Calculated properties

Within r2SCAN + transition-state theory with r2SCAN vibrations, the point defect V_{Al} in ReAl6 (Cmcm, no. 63) (remark: this method missed its lab check on diffusion in compounds) is found to have a log10 of the defect's own diffusion coefficient in cm²/s at 300 °C (along c) of -6.2. CHC* → CH* + C* on Ru(10-11) was studied in r2SCAN+rVV10//rev-vdW-DF2 (remark: the same calculation in rev-vdW-DF2 missed its lab check), where its activation barrier from the adsorbed reactant equals 0.52 eV. the AlH(CH3)2* + CuCl* → AlH(CH3)2Cl* + Cu* step on the (001) surface of θ-CuAl2 with Al termination was studied in optB88-vdW//rev-vdW-DF2 (remark: this method puts whole depositions too far uphill; an adsorbate has partly split; the surface itself rearranges), where its reaction energy (each species adsorbed separately) equals -0.15 eV. Within r²SCAN, an In atom (bonded to 5 O; 2.97 Å from the defect) at interstitial H (charge -1; as a hydroxyl; nearest metals Zn at 2.5 Å, In at 2.7 Å, Ga at 2.8 Å, In at 2.8 Å and In at 3.0 Å) in amorphous In-Ga-Zn oxide (In:Ga:Zn = 1:3:2) (remark: not checked against measurements; a learned potential made the glass; metals trap two of the electrons, and in HSE06 such forms are almost never as stable as charge +1; includes a lasting rearrangement of the glass; without the cell's charged background, about 0.2 eV higher per unit of positive charge; with the core hole its sign may differ) is found to have an initial-state In 1s binding-energy shift (relative to its element's mean in the defect-free film) of 0.21 eV and an initial-state In 1s binding-energy shift (relative to the same atom without the defect) of -0.13 eV. the product complex of the gas-phase ligand exchange Ti(CH3CH(CH3)O)4 + AlH3 → TiH(CH3CH(CH3)O)3 + AlH2(CH3CH(CH3)O) (singlet) was studied in ωB97X-D3(BJ), where its Al-O distance (bond that the reaction forms) equals 1.81 Å and its Al-O Mayer bond order (bond that the reaction forms) equals 0.68. the gas-phase dissociation NiCl2(thf)⁺ (in loosely held pieces) → NiCl(thf) + Cl⁺ (thf: tetrahydrofuran) was studied in ωB97M-V//ωB97X-D3(BJ) (remark: not checked against measurements; the double hybrid and the other functionals disagree; DFT may falsely share the charge between the ion's pieces), where its dissociation energy at 0 K equals 7.80 eV. the gas-phase reaction WHF3 → WF2 + HF was studied in ωB97M(2)//PBE0-D3(BJ) (remark: not checked against measurements), where its activation enthalpy at 298 K (one step) equals 275.5 kJ/mol. the reaction W(N(CH3)2)* → W(CH3NCH2)* + H* on Si-terminated tetragonal WSi2(112) was studied in r2SCAN+rVV10//rev-vdW-DF2 (remark: this method puts whole depositions too far uphill), where its reaction energy (each species adsorbed separately) equals -0.19 eV. Within r2SCAN+rVV10, wurtzite-type GaN doped with magnesium on 8.33% of the cation sites and oxygen on 8.33% of the anion sites (zero external stress, random alloy modelled by one Ga44Mg4N44O4 SQS) (remark: not checked against measurements) is found to have a static permittivity perpendicular to c (at fixed strain) of 9.38 and a static permittivity along c (at fixed strain) of 10.53. Within scalar-relativistic r2SCAN, an isolated pair of neutral Rb and Ba atoms (lowest electronic state found) is found to have a highest occupied orbital energy (2.4 Å apart) of -2.20 eV, a highest occupied orbital energy (2.6 Å apart) of -2.34 eV, a highest occupied orbital energy (2.8 Å apart) of -2.41 eV, a highest occupied orbital energy (3 Å apart) of -2.39 eV, a highest occupied orbital energy (3.25 Å apart) of -2.27 eV and a highest occupied orbital energy (3.5 Å apart) of -2.13 eV. Al(N(CH3)2)3 + CoCl2 → Al(N(CH3)2)3Cl + CoCl (all species adsorbed, CoAl(110), Al/Co termination) was studied in harmonic transition-state theory on rev-vdW-DF2 (remark: this method missed its lab check on barriers; the program warned about an electronic state; the barrier may be far too high, as the path may not begin at the reactant's lowest pose), where its log10 of the backward rate constant in s⁻¹ (300 °C, per site at unit coverages) equals 2.5. In4PbBi3 (I4/mcm) (r2SCAN structure) was studied in HSE06 + Boltzmann transport with a constant relaxation time (remark: the same calculation in r2SCAN missed its lab check on Hall coefficients for a constant mean free path; without dispersion, so weakly bound layers or chains may lie too far apart; so anisotropic that a polycrystal's value can lie far from the mean), where its ordinary weak-field Hall coefficient at 295 K (negative if electron-like) (field along a) equals 12.4 ×10⁻¹⁰ m³/C, its ordinary weak-field Hall coefficient at 295 K (negative if electron-like) (field along c) equals 6.11 ×10⁻¹⁰ m³/C and its ordinary weak-field Hall coefficient at 295 K (negative if electron-like) (averaged over directions) equals 10.3 ×10⁻¹⁰ m³/C.